VPF [Cmmm], on the lattice of NbPF by GGA-PBE → net magnetic moment 0.48 μB/atom
Sr2RuSnO6 [I4/m] by vdW-DF-C09 (remark: not the ground state) → net magnetic moment 0.20 μB/atom
MnCoNi2 [Pmm2] by AM05 → net magnetic moment 1.17 μB/atom
NiClBr [R3m] by rev-vdW-DF2 → net magnetic moment 0.67 μB/atom